DFT results

CH₃CH₂I* → CH₃CHI* + H* on Ru(0001) precovered with 4.9 I/nm² (1.02 nm² cell) was studied in optB88-vdW//rev-vdW-DF2 (remark: not checked against measurements), where its reaction energy for separately adsorbed reactants and products equals 0.43 eV.
the loss of one H atom from adsorbed CH₃C to the Ir(100) surface, leaving CH₂C* and H* was studied in rev-vdW-DF2 (remark: not checked against measurements), where its reaction energy for separately adsorbed reactants and products equals 0.09 eV.
The ligand transfer O* + SOBr2 → O-SOBr* + Br*, which hands Br to a top Mo atom (originally bonded to 6 O) on clean α-MoO₃(010) (1.29 nm² cell) was studied in rev-vdW-DF2//r²SCAN+rVV10 (remark: not checked against measurements; the ligand ends on another atom; the slab may be too thin), where its energy change of reaction from isolated reactants to product, best site found equals 0.81 eV.
the reaction of Al(CH₃CH(CH₂)CH₃)3Cl* with RuCl(CO)₃* to give Al(CH₃CH(CH₂)CH₃)2Cl* and Ru(CH₃CH(CH₂)CH₃)Cl(CO)₃* on the Al/Ru-terminated (110) surface of RuAl was studied in optB88-vdW//rev-vdW-DF2 (remark: this method puts whole depositions too far uphill; a ligand is bound by another atom than usual), where its reaction energy for separately adsorbed reactants and products equals -0.93 eV.
Within HSE06-D3(BJ)//r²SCAN+rVV10, the reaction GeH3SiH3(g) → GeH2SiH3* + H* (dissociative adsorption) at facing atoms of two dimer rows (bare Si and bare Si) on (001)-oriented silicon with a clean 2×1 surface (2.36 nm² cell) (remark: not checked against measurements; a state with two lone dangling bonds may have a lower, spin-polarized form) is found to have a product energy relative to the isolated reactants of -2.57 eV.
Within rev-vdW-DF2//r²SCAN+rVV10, the etch step (*N)2(*NH)SiCl + HF(g) + HF(g) → (*N)2SiClF + *NH2 + HF(g) (HF breaking the Si-N back bond (to *NH), with a second HF as the proton's relay) on β-Si3N4(0001) with 6.0 Cl and 6.0 NH per nm² (1.50 nm² cell) (remark: not checked against measurements; the path runs on past a lower adduct) is found to have a reaction energy from separated reactants to separated products of 1.25 eV, a reaction energy ΔEr (free reactants to adsorbed products, desorption excluded) of 0.97 eV and a desorption energy of the gas-phase product of 0.28 eV.
Within rev-vdW-DF2, the elementary step SiH₂I₂* → SiHI₂* + H* on tetragonal WSi₂(112) (Si termination) with CH pre-adsorbed at 6.4 per nm² (1.24 nm² cell) (remark: not checked against measurements; the surface itself rearranges; the layer rearranges into a higher form than its reference, and a lower one may exist) is found to have a reaction energy for separately adsorbed reactants and products of -0.93 eV.
The reaction Si-O + CH3OH → Si-OCH3 + H-O of one molecule with one Si-O bond in porous organosilicate glass (SiCOH) with two methyl groups to three Si (modelled as Si27C18O45H54) (at one 1.64 Å bond picked for a low transition state, with the attacked Si bonded to 3 O and 1 C, and the leaving O to 2 Si at an angle of 128° to the bond) was studied in r²SCAN+rVV10 (remark: this method missed its lab check on reaction energies; the glass is a bond-switching model), where its energy of reaction from the separated gas molecule and glass, negative when energetically favored equals -0.37 eV.
Within rev-vdW-DF2//r²SCAN+rVV10, the reaction O-H* + O-SiH2Cl* → (O)2SiH2* + HCl (later ligand exchange; following O-H* + SiH2Cl2 → O-SiH2Cl* + HCl; the grafted Si is bonded to one O of the surface) on hydroxylated α-Al2O3(0001), with 15.3 bridging OH per nm² (1.37 nm² cell) (remark: not checked against measurements) is found to have a reaction energy including product desorption, at the best site found of 0.69 eV.
The reaction Sb (adatom) + Si (top layer) → Sb (top layer) + Si (adatom) (an adatom's exchange into the top layer) on clean Si(001)-2×1 at an in-plane strain of +1.5% (2.44 nm² cell) was studied in r²SCAN+rVV10 (remark: not checked against measurements; a bare dimer is flat rather than buckled in some state; on this stretched face a flat dimer may be lower), where its energy of reaction equals -0.20 eV.
Within r²SCAN+rVV10//rev-vdW-DF2, the loss of one H atom from adsorbed RhH(CO)₄ to the Rh(111) surface, leaving Rh(CO)₄* and H* (remark: this method puts whole depositions too far uphill; a bond is so stretched that an adsorbate may be little more than its pieces; a ligand is bound by another atom than usual; the slab's lower magnetic state isn't used) is found to have a reaction energy for separately adsorbed reactants and products of -0.92 eV.
The etch step *Ga + *NH2 + HCl(g) → *Ga-Cl + NH3(g) (HCl turning NH2 into NH3; once the site has reacted with 1 HCl) on GaN(10-10), with one NH2 on each top Ga and one H on each top N (0.99 nm² cell) was studied in RPBE//r²SCAN+rVV10 (remark: not checked against measurements; includes the relief of any strain from the step before; other bonds change too), where its reaction energy from separated reactants to separated products equals -0.59 eV.
The reaction O-AlEt2* + OH → O-AlEt(OH)* + Et (ligand's substitution by a radical; following O-H* + AlEt3 → O-AlEt2* + C2H6; the grafted Al is bonded to one O and one OH of the surface) on α-cristobalite SiO₂(101) with single silanols (one OH per surface Si) at 4.9 per nm² (1.63 nm² cell) was studied in ωB97M-V//r²SCAN+rVV10 (remark: not checked against measurements), where its reaction energy from separated reactants to separated products equals -2.35 eV, its reaction energy for the lowest-energy site found, between separated reactants and separated products equals -2.58 eV, its E(adsorbed products) − E(separated reactants), before desorption equals -2.69 eV and its E_des of the gaseous product equals 0.33 eV.
Within rev-vdW-DF2, the reaction Al(CH₃)₃* → Al(CH₃)₂* + CH₃* on the Al/Rh termination of RhAl(110) precovered by PF₃ at 3.0 per nm² (1.01 nm² cell) (remark: this method puts whole depositions too far uphill; a bond is so stretched that an adsorbate may be little more than its pieces; an adsorbed state may be short-lived) is found to have a reaction energy for separately adsorbed reactants and products of -0.42 eV.
the reaction MoCp(NO)* → Mo(NO)* + (Cp)* on Mo(111) was studied in optB88-vdW//rev-vdW-DF2 (remark: this method puts whole depositions too far uphill), where its reaction energy for separately adsorbed reactants and products equals -0.04 eV.
the NbSi₂(101̄2) surface reaction SiH₂I₂* → SiHI₂* + H* (Si-terminated slab, 13.7 at./nm² of preadsorbed Si) (1.53 nm² cell) was studied in rev-vdW-DF2 (remark: not checked against measurements; the layer has a lower arrangement that the search missed), where its reaction energy for separately adsorbed reactants and products equals -0.94 eV.